| crystal | space group | system | method | remark | result |
|---|---|---|---|---|---|
| La6As2SbBi3 | C2/m | +1% biaxial strain in the (010) plane | optB88-vdW | - | N(E) within ~0.4 eV of EF 0.220 states/eV per atom |
| InGaAsSb | Pmmn | - | HSE06 | doubtful: it includes the strain energy of another functional's geometry | ΔHf 0.01 eV/atom |
| C6H5IN2 | P-1 | - | rVV10 | - | softest optical mode frequency at q = 0 (negative if unstable) 30.27 1/cm |
| Cs2HfF6 (cesium hexafluorohafnate) | Fm-3m | - | LDA | doubtful: it includes the strain energy of another functional's geometry | ΔHf -3.76 eV/atom |